Simulation summary

Ba5Zn4Cd2 (space group #38) was studied in PET-OMat-S (machine-learned potential), where its enthalpy of formation equals -0.20 eV atom⁻¹.

FrGaP (space group Immm) was studied in PET-MAD-S 1.6 (machine-learned potential), where its enthalpy of formation equals -0.48 eV atom⁻¹.